r²SCAN run on monoclinic HfO2, point defect Se_O, O site, CN = 4 (Hf), d_avg = 2.20 Å, M = 1 μB (q = +5), 0 μB (q = +4) (remark: it has rearranged away from the named sites; one charge is never the lowest (negative U); an unsure charge correction; one charge would lose its carrier to a band; the host also self-traps holes; such energies were too low in their lab check) finished: vertical photoionization energy for hole emission from charge state +5 = 0.28 eV
DD-r2SCAN run on InGaZnO4 in P2/m, #10, (V_O–Al_Ga) defect complex, ordered-cation model, O site with local environment Ga×1, In×3, mean 2.15 Å, N↑ − N↓ equivalent to 0 μB at q = +2 and 1 μB at q = +1 (remark: one charge is never the lowest (negative U); the pair isn't bound at some charges; such values missed their lab check) finished: vertical optical transition energy for electron ionization at q = +1 = 1.68 eV, vertical emission energy for radiative capture of a hole by the defect in charge state +1 = 2.40 eV
HSE06 run on 4H-SiC, (V_C–V_C) defect complex, kk configuration on C sites, total magnetic moment 1 μ_B for q = -1 and 0 μ_B for q = -2 (remark: such energies were too low in their lab check) finished: vertical optical transition energy for electron ionization at q = -2 = 0.79 eV, vertical emission energy for radiative capture of a hole by the defect in charge state -2 = 2.35 eV
r²SCAN run on β-Ga2O3 in C2/m, vacancy of O next to a vacancy of O, on the O site with 3 Ga neighbours at a mean 1.91 Å and the O site with 4 Ga neighbours at a mean 2.01 Å, net spin 1 μB at charge +3 and 0 μB at charge +2, in a metastable form at charge +2 (remark: one charge is never the lowest (negative U); the pair isn't bound at some charges; the host also self-traps holes; such energies were too low in their lab check) finished: vertical photoionization energy for hole emission from charge state +3 = 2.12 eV
HISS run on ordered Hf0.5Zr0.5O2 in Pc, #7, point defect W_Hf, spin magnetic moments of 1 and 0 μB in charge states -5 and -6, respectively (remark: one charge is never the lowest (negative U); the same atoms are lower as another defect; a lower electronic state was found; an unsure charge correction; such values missed their lab check) finished: vertical optical transition energy for electron ionization at q = -6 = 1.27 eV
r²SCAN run on GaN, point defect Ru_i, net magnetization 1 μB (q = +1), 0 μB (q = 0), metastable geometry for q = 0 (remark: one charge is never the lowest (negative U); one charge would lose its carrier to a band; such energies were too low in their lab check) finished: vertical optical transition energy for electron ionization at q = 0 = 0.97 eV, vertical emission energy for radiative capture of a hole by the defect in charge state 0 = 1.40 eV
r²SCAN run on GaP, (Zn_Ga–O_P) defect complex, spin magnetic moments of 1 and 0 μB in charge states -1 and -2, respectively (remark: one charge is never the lowest (negative U); the pair isn't bound at some charges; such energies were too low in their lab check) finished: vertical optical transition energy for electron ionization at q = -2 = 1.34 eV, vertical emission energy for radiative capture of a hole by the defect in charge state -2 = 0.51 eV
r²SCAN run on beta-Si3N4, point defect Os_Si, spin magnetic moments of 1 and 2 μB in charge states -3 and -4, respectively (remark: one charge is never the lowest (negative U); the spin is unsure; an unsure charge correction; such energies were too low in their lab check) finished: vertical optical transition energy for electron ionization at q = -4 = 1.75 eV, vertical emission energy for radiative capture of a hole by the defect in charge state -4 = 3.24 eV
r²SCAN run on m-ZrO2, point defect W_Zr, spin magnetic moments of 2 and 3 μB in charge states 0 and -1, respectively (remark: such energies were too low in their lab check) finished: vertical optical transition energy for electron ionization at q = -1 = 1.23 eV
HISS run on Si, point defect Au_i, spin magnetic moments of 0 and 1 μB in charge states +1 and 0, respectively (remark: one charge is never the lowest (negative U); such values missed their lab check) finished: vertical optical transition energy for electron ionization at q = 0 = 0.33 eV, vertical emission energy for radiative capture of a hole by the defect in charge state 0 = 1.09 eV
r²SCAN run on alpha-quartz SiO2 in P3221, interstitial Fe, net spin 3 μB at charge -1 and 2 μB at charge -2, in a metastable form at charge -2 (remark: such energies were too low in their lab check) finished: vertical optical transition energy for electron ionization at q = -2 = 1.77 eV, vertical emission energy for radiative capture of a hole by the defect in charge state -2 = 4.84 eV
DD-r2SCAN run on rutile TiO2 in P42/mnm, #136, point defect Ag_Ti, spin magnetic moments of 0 and 1 μB in charge states +1 and 0, respectively (remark: the same atoms are lower as another defect; depends on the cell's size; the host also self-traps holes; such values missed their lab check) finished: vertical photoionization energy for hole emission from charge state +1 = 1.60 eV
DD-r2SCAN run on GaAs, point defect V_As, spin magnetic moments of 0 and 1 μB in charge states +1 and 0, respectively (remark: one charge is never the lowest (negative U); such values missed their lab check) finished: vertical optical transition energy for electron ionization at q = 0 = 0.87 eV, vertical emission energy for radiative capture of a hole by the defect in charge state 0 = 0.48 eV
DD-r2SCAN run on hexagonal La2O3 in P-3m1, #164, point defect Al_La, spin magnetic moments of 0 and 1 μB in charge states 0 and -1, respectively (remark: depends on the cell's size; such values missed their lab check) finished: vertical optical transition energy for electron ionization at q = -1 = 1.81 eV
DD-r2SCAN run on InP, point defect V_P, spin magnetic moments of 0 and 1 μB in charge states +1 and 0, respectively (remark: one charge is never the lowest (negative U); such values missed their lab check) finished: vertical optical transition energy for electron ionization at q = 0 = 0.65 eV, vertical emission energy for radiative capture of a hole by the defect in charge state 0 = 0.83 eV
HISS run on ZnO, (V_O–V_O) defect complex, spin magnetic moments of 0 and 1 μB in charge states +2 and +1, respectively (remark: one charge is never the lowest (negative U); such values missed their lab check) finished: vertical optical transition energy for electron ionization at q = +1 = 1.99 eV, vertical emission energy for radiative capture of a hole by the defect in charge state +1 = 1.47 eV